Simulation summary

Q: What does rev-vdW-DF2 give for adsorbed cyclo-CH(O)CHCHCHCH on the (0001) surface of cobalt?
A: The shortest bond from adsorbate O to surface Co is 2.02 Å, the shortest bond from adsorbate C to surface Co is 2.03 Å, the O-C bond length within the adsorbate is 1.45 Å and the longest C-C bond length within the adsorbate is 1.55 Å.